Formula, Space group, Method, Result
HfZrON2, I4mm, DFT-r2SCAN, bulk-to-shear modulus ratio 3.79; longitudinal sound velocity v_L 6.08 km s⁻¹; transverse wave speed c_T 2.69 km s⁻¹; average elastic wave velocity v_m 3.03 km s⁻¹; T_D 347 K; minimum phonon thermal conductivity 0.94 W/(m·K)
HfTi2Zn3, P-3m1, DFT-r2SCAN, lightness (L*) 78; CIELAB a* 0.00; b* 6; CIELAB chroma C* 6
LaY2Ni9, R-3m, DFT-r2SCAN, average Bader volume of La 19.2 Å3; average Bader volume of Y 14.3 Å3; average Bader volume of Ni 14.0 Å3
La3Ga2Sn2, Immm, DFT-r2SCAN, average Bader volume of La 26.6 Å3; average Bader volume of Ga 24.5 Å3; average Bader volume of Sn 35.9 Å3
Al₄Pt₃RhY₂, #115, DFT-r2SCAN, total DOS at the Fermi energy calculated with SOC 0.54 per eV per atom; binding energy per atom relative to free atoms (SOC included) 5.50 eV atom⁻¹
CrCoCuF₆, #163, r2SCAN+U, bulk-to-shear modulus ratio 4.29; longitudinal sound velocity v_L 4.61 km s⁻¹; transverse wave speed c_T 1.94 km s⁻¹; average elastic wave velocity v_m 2.20 km s⁻¹; T_D 287 K; minimum phonon thermal conductivity 0.91 W/(m·K)
C₈H₁₂NO₅PS₂, #11, r2SCAN+rVV10, formation energy -0.44 eV atom⁻¹
GaHfRh₂, #225, DFT-r2SCAN, imaginary dielectric function ε_2 (interband only) at 0.5 eV 5.9; imaginary dielectric function ε_2 (interband only) at 0.75 eV 6.9; imaginary dielectric function ε_2 (interband only) at 1 eV 10; imaginary dielectric function ε_2 (interband only) at 1.25 eV 17; imaginary dielectric function ε_2 (interband only) at 1.5 eV 17; imaginary dielectric function ε_2 (interband only) at 2 eV 18